We ran PBEsol on HSE06 geometries on Tc substituting for Ga in IGZO in P2/m (Ga and Zn ordered in rows, charge +3, spin 1/2, about Cs symmetry, nucleus: Tc with 5 O at 1.76 to 2.11 Å, part of the defect and with the most spin) (remark: not checked against measurements) and found that its quadrupole coupling eQVzz/h of ⁹⁹Tc is 34.3 MHz.